DFT results

Calculations on YNi4Si (Cmmm) (r2SCAN structure, axes c < a < b) with HSE06 + Boltzmann transport with a constant mean free path (remark: not checked against measurements) yield an orbital MR (B ⊥ I, Bλ = 100 T nm, three-axis average) of 1.5 %, an orbital MR (B ⊥ I, Bλ = 1000 T nm, three-axis average) of 43 %, a longitudinal orbital MR (three-axis average, field × mean free path = 100 T nm) of 0.83 % and a longitudinal orbital MR (three-axis average, field × mean free path = 1000 T nm) of 21 %.